- tetragonal Y4ScMg (P4/mmm, #123): r2SCAN meta-GGA local magnetic moment on Sc -0.74 μB
- cubic HfZrCoRh (F-43m, #216): r2SCAN meta-GGA local magnetic moment on Hf -0.06 μB, local magnetic moment on Co 1.63 μB, local magnetic moment on Rh 0.35 μB
- K4NiF6 (R-3c): r2SCAN+U local magnetic moment on Ni 1.75 μB, local magnetic moment on F 0.03 μB
- rhombohedral Sc3In3UTe8 (R-3m, #166): r2SCAN+rVV10 local magnetic moment on U 2.34 μB